DFT results

With PBEsol, we obtain for Ga₃Cu₂La (P6/mmm, no. 191) (-1.6% biaxial strain in the (10-10) plane) a lowest zone-centre optic mode frequency (negative when imaginary) of 78.92 1/cm.
With PBEsol, we obtain for IrNi7 (Fm-3m) a bulk elastic modulus of 244 GPa.
As measured, Fe (Im-3m) at ambient pressure has a longitudinal speed of sound of 6 km/s (298 K, isotropic average from elastic moduli), a transverse speed of sound of 3.22 km/s (soft iron) and a Debye temperature of 453 K (calorimetric, fit to whole heat capacity curve). With PET-OMAD-S (machine-learned potential), we obtain for elemental iron (Fm-3m, no. 225) (at 7.5 GPa) a polycrystalline P-wave velocity of 8.067 km s⁻¹, a shear sound speed (polycrystalline) of 4.744 km s⁻¹ and a θD^el of 735.9 K.
With r²SCAN, we obtain for Sn₂Pd₂Ba (C2/m, no. 12) (+1.6% uniaxial strain along [100]) a mean atomic volume of 25.5 Å3/atom.
Calculations on V4B2SnGe (P-6m2) with PBEsol yield a calculated Eg of 0.00 eV.
Calculations on Ga₃Rh₆ZrHf₂ (Immm, no. 71) with SG4 yield a mean atomic volume of 15.1 Å3/atom.
With PBEsol, we obtain for AuCs₅O₂Te (P4/mmm, no. 123) a lowest zone-centre optic mode frequency (negative when imaginary) of 31.36 1/cm.
With r²SCAN+rVV10, we obtain for β-hafnium molybdate (C2/c, no. 15) (+2% biaxial strain in the (001) plane) an elastic strain energy of 6.476 meV per atom and a mean in-plane stress (negative in compression) of 3.913 GPa.
With r²SCAN, we obtain for TlBaSe₆I (P-6m2, no. 187) a density of 4.754 g/cm3, a mean nearest-neighbor separation of 2.709 Å, a length of lattice vector a of 6.630 Å, a length of lattice vector c of 8.648 Å and an average first-shell bond length around the Se site of 2.235 Å.
Calculations on RuW₄ (I4/mmm, no. 139) with PBEsol yield a ρλ figure of merit for basal-plane transport of 5.593 10⁻¹⁶ Ω m², a ρλ along the c-axis of 6.892 10⁻¹⁶ Ω m², a ν (Hill average) of 0.362, a polycrystalline P-wave velocity of 4.948 km s⁻¹, a shear sound speed (polycrystalline) of 2.301 km s⁻¹ and a θD^el of 310.6 K.
Calculations on Ca2PtInN (P4/mmm) with PBEsol yield a formation energy per atom of -0.58 eV/atom.
Calculations on NiAs-type titanium monosulphide (-0.8% biaxial strain in the (10-10) plane) with LDA (remark: without LO-TO splitting) yield a top zone-centre optical mode of 380 1/cm.
With r²SCAN, we obtain for CdZn4Se2Te3 (R3m) (-2% uniaxial strain along [1-100]) a mean atomic volume of 27.2 Å3/atom.
With PBEsol, we obtain for Ca4Sc6O13 (I-43m) a calculated lowest direct bandgap of 3.794 eV.
With optB88-vdW, we obtain for GaCu₂Zr (Fm-3m, no. 225) (-0.75% uniaxial strain along [111]) a mean atomic volume of 15.0 Å3/atom.
Calculations on Au₅Pt (C2/m, no. 12) (at 4 GPa) with PBEsol yield a mean atomic volume of 16.3 Å3/atom.